- Cu3Si (C2/m), neutral Cu monovacancy (site 2 of 3), Cu-rich environment, 32 atoms per supercell: DFT (PBEsol) E_f 0.80 eV
- Ba2In2Bi2P (C2/m), (010) surface, 8.6 Å film: DFT (r2SCAN) surface energy γ 0.47 J/m^2
- BaCuAs (I41md): PET-OMat-S+D3(BJ) (machine-learned potential) volume per atom 24.3 Å³ per atom
- In6Al7 (R-3m), (10-11) surface, 9.5 Å thick: HISS DOS within ~0.2 eV of EF 0.358 states/eV per atom